Calculated properties

According to optB86b-vdW, Mn6B2Si (Immm) has an electronic DOS in a window of about ±0.4 eV centered on the Fermi energy of 1.123 states/eV per atom.
At the GGA-PBEsol level, Mg6Ag5Sn (C2/m) shows an electronic DOS in a window of about ±0.4 eV centered on the Fermi energy of 0.286 states/eV per atom.
According to HSE, B-site C (CB) (site 2 of 2) in AlNb2TaB8 (P6/mmm) (1 of 32 replaced) has a substitutional energy of 2.05 eV.
According to GGA-PBEsol, NiCo3SiGe (Pmn21) has a longitudinal sound velocity vl (polycrystalline) of 6.385 km s⁻¹, a S-wave velocity of the polycrystalline material of 3.324 km s⁻¹ and a ΘD (elastic) of 501.1 K.
Experimentally, SiO2 (amorphous) has an ionisation energy of 9.4 eV. According to HSE, the (001) surface plane of low cristobalite (silicon dioxide) (10.6 Å thick) has an ionization potential (IP) of 9.26 eV.
According to r2SCAN+SOC, the (110) surface of Nb5Mo4Al (P4/mmm) (6.9 Å film) has a workfunction of 4.65 eV.
At the GGA-PBEsol level, the (110) surface plane of FeCrNbTa (P4mm) (8.6 Å thick) shows a specific surface energy of 2.84 J/m².
At the rVV10 level, Ba4SiGeTe8 (Pm) (remark: doubtful: it includes the strain energy of another functional's geometry) shows a ΔHf of -1.02 eV per atom.
According to vdW-DF3-opt2, the (010) surface plane of Ca2Sr3Ba4 (C2/m) (13.3 Å thick) (remark: doubtful: it includes the strain energy of another functional's geometry) has a specific surface energy of 0.40 J/m².
According to SOGGA11, Ta2TiK3O9 (P-3m1) has an electronic DOS in a window of about ±0.4 eV centered on the Fermi energy of 0.405 states/eV per atom.
At the vdW-DF3-opt2 level, the (010) surface plane of Ir2Ca3Ge4 (C2/m) (8.6 Å thick) shows an electronic DOS in a window of about ±0.2 eV centered on the Fermi energy of 0.457 states/eV per atom.
At the r²SCAN level, Si-site Ga (GaSi) in ZnAg2SiTe4 (I-4) (1 of 5 replaced) shows a lattice constant a of 6.319 Å, a c lattice constant of 11.99 Å, a mean dopant–neighbour distance over the 4 closest atoms of 2.627 Å and a change in cell volume per atom of 0.136 %.
At the PBEsol+SOC level, HgPd4La (F-43m) (remark: doubtful: it includes the strain energy of another functional's geometry) shows a ΔHf of -0.64 eV per atom.
At the HSE level, the (11-20) surface plane of In3Sc2N5 (R3m) (7.0 Å thick) shows a specific surface energy of 1.53 J/m².
According to PET-OMat-S (machine-learned potential), Al2NiCuAg4Te8 (C2) has an average volume per atom of 29.6 Å³/atom.
At the LDA level, the (110) surface plane of Ga2Pd2PtRh (Pmc21) (10.8 Å thick) shows an electronic DOS in a window of about ±0.2 eV centered on the Fermi energy of 0.549 states/eV per atom.
According to r2SCAN+D3(BJ)-ATM, Zn substituting for B in K2LiBO3 (C2) (1 in 4) has a total spin magnetic moment of the cell of 1 μB and a largest on-site spin moment of 0.282 μB.
At the MS0 level, the (100) surface of Mg3Zn2 (Immm) (4.4 Å film) (remark: doubtful) shows an electronic DOS in a window of about ±0.2 eV centered on the Fermi energy of 0.398 states/eV per atom.
According to GGA-PBEsol, Si substituting for O in rutile VO2 (P42/mnm) (25% Si) has an electronic DOS in a window of about ±0.4 eV centered on the Fermi energy of 0.597 states/eV per atom, a spin polarisation near the Fermi level of 12.73 %, a total spin magnetic moment of the cell of 1.756 μB and a largest on-site spin moment of 0.987 μB.
According to v2-sregTM, the (001) surface plane of SnInZr (Cmcm) (8.3 Å thick) has a workfunction of 4.13 eV.
According to r2SCAN+rVV10, the (001) surface of Ni2Cu (I41/amd) (10.5 Å film) has a workfunction of 4.92 eV.
At the GAM level, the (10-11) surface plane of barium metatantalate (BaTa2O6) (P-31m) (10.7 Å thick) (remark: doubtful: it includes the strain energy of another functional's geometry) shows a specific surface energy of 0.48 J/m².
According to GGA-PBEsol, the (110) surface plane of Zn4Au5Hf (P4/mmm) (8.8 Å thick) has an electronic DOS in a window of about ±0.2 eV centered on the Fermi energy of 0.416 states/eV per atom.
At the mBEEF level, a neutral Ge antisite on the Pd site (GePd) in Ga3PdCa3Ge2 (P31m) (54 atoms per supercell, pure elements as reference) (remark: doubtful: it includes the strain energy of another functional's geometry) shows a ΔEf of 1.18 eV.
According to r²SCAN, the (10-10) surface plane of Cu2YbLiP2 (P-3m1) (6.8 Å thick) has a calculated energy band gap of 0.00 eV.
According to HSE, Pt2ThB2C (I4/mmm) has an electronic DOS in a window of about ±0.2 eV centered on the Fermi energy of 0.329 states/eV per atom.
According to HSE, Al3Ga2Sb2P3 (Cm) has a ΔHf of -0.45 eV per atom.
At the r²SCAN level, Ge-site Ga (GaGe) in Ni5GeSi (P4/mmm) (1 of 4 replaced) shows an electronic DOS in a window of about ±0.4 eV centered on the Fermi energy of 0.614 states/eV per atom.
According to HSE, the (100) surface plane of Bi2Co2TaSc (Pmn21) (4.3 Å thick) has a calculated direct band gap of 0.940 eV.
At the TM level, Ru-site Co (CoRu) in Al4Ni2RhRu (P4/mmm) (1 of 4 replaced) (remark: doubtful) shows a total spin magnetic moment of the cell of 1.968 μB.
At the HSE level, a neutral Te-site vacancy (VTe) (site 7 of 7) in SnCd2Pb4Te7 (Cm) (42-site supercell) shows a calculated gap between the highest occupied and lowest unoccupied levels of 0.100 eV.
According to r²SCAN, the (110) surface plane of AlCr4 (I4/m) (9.0 Å thick) (remark: doubtful: it includes the strain energy of another functional's geometry) has a specific surface energy of 3.71 J/m².